[MACE-MPA-0 (machine-learned potential)] trigonal Ti3Ni2Cu (P-3m1) (remark: without LO-TO splitting): highest zone-center phonon frequency = 234 cm⁻¹
[r2SCAN meta-GGA] tetragonal Ag6HgGa (P4/mmm): bulk modulus = 95 GPa
[v2-sregTM] tetragonal Y2Au2In (P4/mbm): density of states within about 0.2 eV of the Fermi level = 0.677 states/eV per atom
[OFR2] tetragonal Pd5PbAs (P4/mmm), ε_biax = -2.4% in the (001) plane: reflectance at 589 nm = 64.29 %, refractive index at 589 nm = 2.870, extinction coefficient at 589 nm = 4.143, refractive index at 193 nm = 1.464, extinction coefficient at 193 nm = 1.794